formula & symmetry & system & functional & remark & spin population summed over all C atoms [electrons] & spin population summed over all H atoms [electrons] & spin population summed over all Si atoms [electrons] \\
\hline
4H-silicon carbide & No. 186 & H interstitial, 4H polytype, charge state 0, S = 1/2, approximately C_3v symmetry & HSE06 & this charge is never the stable one & 0.35 & 0.48 & 0.17 \\